Computed values

compound & space group & case & functional & remark & result \\
\hline
hexafluoroacetylacetone (enol) adsorbed on GaN(0001), with NH2 on three in four of the top Ga atoms and NH3 on the rest & - & coverage 0.95 per nm², intact & ωB97M-V//r2SCAN+rVV10 & not checked against measurements; the slab has an unscreened polarization field; at best metastable, as a reacted form is lower in r2SCAN+rVV10 & ΔE$_{ads}$ (negative means binding) -0.73 eV \\
Co(CO)$_{4}$* ⟶ Co(CO)$_{3}$* + CO* on Al/Co-terminated CoAl(110) with a CH$_{3}$ areal density of 4.4 per nm² & - & in-plane cell area 0.91 nm² & optB88-vdW//rev-vdW-DF2 & the same calculation in rev-vdW-DF2 missed its lab check on clean surfaces' barriers; the layer rearranges into a higher form than its reference, and a lower one may exist; no saddle, and the path may rise further & energy of the highest point on the proposed path relative to the gas-phase reactant -3.57 eV \\
gaseous AlCl3(PMe3) & - & name: trichloro(trimethylphosphine)aluminium & CCSD(T)//ωB97X-D3(BJ) & not checked against measurements & VIE 10.23 eV; ionization energy (adiabatic) 9.25 eV \\
ZnTe (F-43m) with As on 6.25% of the Te sites (1.1×10²¹ cm⁻³) & - & periodic array of neutral dopants, at the undoped r2SCAN+rVV10 lattice, no spin-orbit coupling & DFT (r2SCAN) & not checked against measurements & computed band gap E$_{g}$ of the undoped host 1.860 eV \\
ordered Mg$_{0.5}$Zn$_{0.5}$O & Pmc2$_{1}$ & Co-for-Zn substitution, ordered phase of the alloy & DD-RSH-CAM & less sure for a partly filled d or f shell; a charge may not be stable; the host's gap may be too wide; this method missed its lab check & (+2/+1) thermodynamic transition level above the valence band edge 0.05 eV; (+2/+1) thermodynamic transition level below the conduction band edge 5.68 eV \\
gas-phase dissociative ionization e⁻ + Co(CO)(NO)(NMe3) → Co(CO)(NMe3)⁺ + NO + 2 e⁻ & - & - & ωB97M-V//ωB97X-D3(BJ) & not checked against measurements; the double hybrid and the other functionals disagree; spin-contaminated & E$_{th}$ (thermochemical, 0 K) 7.10 eV \\
gaseous Sb(vinyl)Cl2 & - & name: dichloro(vinyl)antimony & G0W0@ωB97X-D3(BJ)//ωB97X-D3(BJ) & not checked against measurements & BE of occupied level 2 (levels counted from the highest, degeneracies grouped) 10.9 eV; BE of occupied level 3 (levels counted from the highest, degeneracies grouped) 11.4 eV; BE of occupied level 4 (levels counted from the highest, degeneracies grouped) 11.8 eV; BE of occupied level 5 (levels counted from the highest, degeneracies grouped) 12.4 eV; BE of occupied level 6 (levels counted from the highest, degeneracies grouped) 12.8 eV; BE of occupied level 7 (levels counted from the highest, degeneracies grouped) 13.5 eV \\
aqueous oxidation of the Si-H bond of Si-H on the dimer of a nine-atom cage cut from Si(100) and capped with H (a cluster model of silicon) by ClO⁻ & - & 3 more waters included explicitly, 1 mol dm⁻³ etchant, oxidation proceeds stepwise & ωB97M-V/SMD//B3LYP-D4 & this method missed its lab check & electronic energy change on forming the reactant complex from the isolated reactants -26.5 kJ mol⁻¹; electronic energy of the first transition state (Si-O bond formation) relative to the separated reactants -20.1 kJ mol⁻¹; electronic energy of the intermediate (IM, adduct) relative to the separated-reactant asymptote -19.6 kJ mol⁻¹; electronic energy of the second transition state relative to the separated reactants (H-O forms, Si-H breaks and O-Cl breaks) 28.0 kJ/mol; relative electronic energy of the product complex (separated reactants set to zero) -438.4 kJ mol⁻¹ \\
the aqueous oxidation of the Si-P bond of SiH2(OH)-PH2 (a cluster model of phosphorus-doped silicon) by H2O2 & - & 3 further explicit waters, etchant at 1 mol/L, multistep oxidation & r2SCAN-D4/SMD//B3LYP-D4 & this method missed its lab check & ΔG‡ at 25 °C (maximum rise in G from the reactants or any prior minimum) 59.8 kJ mol⁻¹; common logarithm of the transition-state theory (TST) rate per bond per second in 1 molar etchant at 25 °C 2.3 \\
α-Al$_{2}$O$_{3}$ & - & Re-for-Al substitution, ground-state configuration in each charge state & hybrid DFT (HSE06) & the supercell may bias an open shell's anisotropy; not checked against measurements & dΔE_f/dε for (001) in-plane biaxial strain (positive in tension), q = +1, ε$_{F}$ = 0 at the VBM -125 meV/%; formation energy strain slope, uniaxial tension ∥ [100], q = +1, E$_{F}$ − E$_{VBM}$ = 0 -44 meV/% \\
polar Pca2₁ HfO$_{2}$ with cation-site La and anion-site F fractions of 12.5% and 6.25% respectively & - & no applied stress, one SQS realization with cell contents Hf$_{28}$La$_{4}$O$_{60}$F$_{4}$ & r2SCAN+rVV10 & - & mean static dielectric constant at fixed strain 22.0; static relative permittivity ε$_{r}$ along the long axis a at constant strain 20.0; ε$_{22}$^S (static) 22.8; static dielectric constant along the polar c axis at fixed strain 23.3 \\
dried amorphous SiO$_{2}$ surface with strained, exposed Si and a free OH density of 1.4 nm⁻² & - & C atom (bonded to H and 2 C; one of 5 alike) of intact adsorbed SiPh(OMe)3, coverage 0.69 × 10¹⁴ cm⁻² & PBEsol ΔSCF on r2SCAN+rVV10 geometries & its lab check passed, but had no case like this; one small patch, and a learned potential made the glass; the surface is metastable, as it has a lower form; at best metastable, as a reacted form is lower & C 1s binding energy (referenced to the vacuum level of the adsorbate-free surface, calibrated to one measured line) 290.90 eV \\
reaction RhCl(CO)2* + Al* → Rh(CO)2* + AlCl* on Al/Rh-terminated RhAl(110) precovered with 15.8 Al per nm² & - & in-plane cell area 1.01 nm² & optB88-vdW//rev-vdW-DF2 & the same calculation in rev-vdW-DF2 missed its lab check on clean surfaces' barriers; the surface itself rearranges; a bond is so stretched that an adsorbate may be little more than its pieces; an adsorbed state may be short-lived; it may split as it lands; no saddle, as the path falls straight to the products; the top lies below the separated reactants or products & energy of the highest point on the proposed path relative to the reactants adsorbed separately -0.34 eV \\
gaseous NbO(OiPr)2 & - & name: diisopropoxooxoniobium & ωB97M-V//ωB97X-D3(BJ) & not checked against measurements & ionization energy (adiabatic) 6.91 eV \\
P6_3mc InN with a substitutional Se_N concentration of 8.9×10²⁰ cm⁻³ (2.78% of N sites) & - & neutral dopants on a regular lattice, r2SCAN cell of the dopant-free crystal & DFT (r2SCAN) & not checked against measurements & mean lattice strain Δa/a on cell relaxation 0.657 %; stress-free strain along c 0.793 %; strain normal to the c axis if the cell were allowed to relax 0.590 %; linear lattice dilation per unit dopant density 7.38 Å³ \\
bilayer of boron phosphide on WSSe (Se-W-S from the bottom) in AbA Cb stacking & - & stacking order: bottom → top, anions: uppercase, in-plane lattices: strained to match & optB86b-vdW & not checked against measurements & vacuum-aligned VBM (upper-side vacuum) -5.333 eV; E$_{CBM}$ − E$_{vac}$ (top side) -4.397 eV \\
an O dangling bond (backed by two Hf) with added H near the interface of amorphous HfO2 on monolayer WS2 & - & 1.5 Å into the amorphous HfO2 from interface 2 & HSE06+D3(BJ) & one site in one model & net magnetic moment (spin only) in charge state 0 0.00 μ_B \\
additional O atom in a-W$_{50}$Si$_{20}$N$_{30}$ & - & most stable position in a single cell, tungsten neighbors at 2.04, 2.05, 2.07 and 2.18 Å & DFT (r2SCAN) & a learned potential made the glass & QTAIM charge on O -1.19 e; approximate partial atomic volume of oxygen 2.2 Å³; maximum host-atom displacement (W atom) 0.13 Å \\
amorphous indium-zinc oxide (1:5 In:Zn) & - & O atom (bonded to 2 In and 1 Zn; 3.28 Å from the defect) at interstitial H (charge -1; as H on metal; nearest metals Zn at 1.7 Å, Zn at 1.7 Å, Zn at 2.9 Å, Zn at 3.1 Å and Zn at 3.2 Å) & LAK on r2SCAN geometries & such values missed their lab check; a learned potential made the glass; usually not the lowest form at this charge & ¹⁷O C_Q 4.34 MHz \\
polar orthorhombic (Pca21) Hf0.5Zr0.5O2 with Sc on 6.25% of the cation sites and P on 6.25% of the cation sites & - & stress-free, one quasi-random Hf14Zr14Sc2P2O64 cell & DFT (LDA) & not checked against measurements & average high-frequency dielectric constant ε$_{∞}$ 5.20 \\
monoclinic HfO2(010) between TiN(001) electrodes with 3.7 more O per nm² & - & N atom (bonded to 5 Ti at 2.04 to 2.10 Å; 2.3 Å from the defect's centre; 2.2 Å into the electrode from the electrode's outer plane) at a Ti vacancy (in the electrode's outer plane) in a stack & LAK ΔSCF on r2SCAN geometries & atoms' shifts narrowly missed their lab check; one small model of the interface; includes a wider rearrangement of the stack; atoms move off their sites & N 1s CLS vs. the same atom with the defect absent -0.58 eV \\
HCOOH* → CHOH* + O* on Ir(111) precovered with 2.9 PF$_{3}$/nm² & - & in-plane cell area 1.03 nm² & RPBE//rev-vdW-DF2 & not checked against measurements & reaction energy for separately adsorbed reactants and products 0.42 eV \\
amorphous Ga2O3 & - & Ga atom (bonded to 4 O; 3.56 Å from the defect) at an O vacancy holding two H (charge +2; as one H on metal and a hydroxyl; the missing O was bonded to 3 Ga; nearest metals Ga at 1.8 Å, Ga at 1.9 Å, Ga at 2.3 Å, Ga at 3.0 Å and Ga at 3.7 Å) & HSE06 on r2SCAN geometries & such values missed their lab check; a learned potential made the glass & ⁷¹Ga QCC (C_Q) 37.6 MHz \\
wet-etch scission of the Si-Si bond of the Si-rich SiN_x model cluster Si(NH$_{2}$)$_{3}$-SiH$_{3}$ by HF$_{2}$⁻ & - & associative pathway, 3 additional explicit waters, etchant concentration 1 mol/L & DLPNO-CCSD(T)/CBS//B3LYP-D4 plus ωB97M-V/SMD solvation & this method missed its lab check; probably overstates the barrier, as another protonated group would leave first; a lower path may exist & ΔG‡ at 25 °C (maximum rise in G from the reactants or any prior minimum) 70.4 kJ mol⁻¹; common logarithm of the transition-state theory (TST) rate per bond per second in 1 molar etchant at 25 °C 0.5 \\
free-standing ZrO$_{2}$ slab (parent phase: tetragonal P42/nmc, orientation: (101), cation layers: 6) & - & indexed on a 3.6 × 3.6 × 5.2 Å cell, with 2 H2O taken up on each face, doped with 1 Al for Zr and 1 interstitial H per 45 Å² cell, dopants in the second cation layer & r2SCAN on r2SCAN+rVV10 geometries & not checked against measurements; sensitive to the arrangement of H & dopant-induced shift in the vacuum-level step ΔE$_{vac}$ (dopant side minus far side) -0.08 eV \\
bare TiN(100) & - & surface Ti atom (bonded to 5 N, and to Cl of the adsorbate; 0.1 Å below the adsorbate-free surface's top heavy atom; one of 2 alike) beside reacted SiMe2Cl2 (split into C2H6ClSi (on Ti) and Cl (on Ti)), coverage 0.86 per nm² & PBEsol ΔSCF on r2SCAN+rVV10 geometries & its lab check passed, but had no case like this; its calibration, in a metal, may not carry over; other products may be lower & Ti 2p3/2 BE (vs. E$_{F}$, one-point calibration to experiment) 454.95 eV \\
single Pt atom adsorbed at the B step edge (triangular microfacet) of Zr(0001) & - & - & transition-state theory on PBEsol & the same calculation in r2SCAN+rVV10 missed its lab check on barriers; only a scale, as the barrier is under 3 kT & ledge-diffusion hop rate per path along the step bottom at 250 °C 7.8e+10 s⁻¹; ledge-diffusion hop rate per path along the step bottom at 400 °C 1.5e+11 s⁻¹ \\
Ti2AlC & P63/mmc & Sc migration by the vacancy mechanism, on Al's site, paired with a vacancy of Al & optB86b-vdW on r2SCAN geometries & the same calculation in r2SCAN missed its lab check; a structure wasn't relaxed in its final electronic state; diffusion in real samples may be far faster & Q with thermal equilibrium vacancies (relative to bulk Al) 3.95 eV \\
β-Si3N4(0001) with 6.0 Si-H and 6.0 NH per nm² & - & Hf atom (bonded to H and 4 Cl) of intact adsorbed HfCl4, coverage 0.67 × 10¹⁴ cm⁻² & r2SCAN on r2SCAN+rVV10 geometries & - & Hf Bader charge (ground state) 2.32 e \\
the reaction Br2* → 2 Br* on Si-terminated tetragonal WSi2(112) & - & - & harmonic transition-state theory on optB88-vdW//rev-vdW-DF2 & the same calculation in rev-vdW-DF2 missed its lab check on barriers; no saddle, as the path falls straight to the products; a reactant or product has no intact minimum & log₁₀(k_−1/s⁻¹), reverse step, per site with θ = 1 for each reacting adsorbate, T = 300 °C -11.6 \\
bare Si(001)-2×1 & - & gain peak (mostly the antisymmetric stretch of H bonded to Si and Sn) in the infrared difference spectrum (after less before, reacting groups only, field normal to the surface, 20 cm-1 line width) of the step SnH4(g) → SnH3* + H* (at neighbouring atoms of two dimers in one row (bare Si and bare Ge)), in-plane cell area of 2.4 nm² & r2SCAN+rVV10 & the product may have lower forms & harmonic vibrational wavenumber ν̃ 1394 cm-1 \\
bare Al(111) & - & ordered monolayer of the thiol C12H26S (R-SH → RS* + ½ H2, R = dodecyl), 4.15 molecules per nm², 2 per cell & optB88-vdW on rev-vdW-DF2 geometries & this kind of calculation missed its lab check; such changes were mostly too negative; noisy by about 0.05 eV; a thicker slab binds a little more weakly & ΔΦ -0.77 eV \\